First-principles data

DFT (r2SCAN) run on SiO2 [Ama2] finished: magnetic moment = 0.00 μB/atom
DFT (r2SCAN) run on Ga4O3 [Pca2_1, #29] finished: magnetic moment = 0.00 μB/atom